First-principles data

## P-6m2 NbN(10-11) on P3121 GeO2(10-10)
r²SCAN+rVV10 results
shortest interatomic distance across the interface: 2.08 Å
interfacial dipole: -1.44 eV

## Nb3Si2(100) grown on CuAlS2(101)
r²SCAN+rVV10 results
shortest interatomic distance across the interface: 2.23 Å
interfacial dipole: -1.11 eV

## Ir2P(100) grown on MgTe(11-20)
r²SCAN+rVV10 results
shortest interatomic distance across the interface: 2.60 Å
interfacial dipole: 0.92 eV

## WN(0001) grown on BaI2(001)
r²SCAN+rVV10 results
shortest interatomic distance across the interface: 2.83 Å
interfacial dipole: 2.25 eV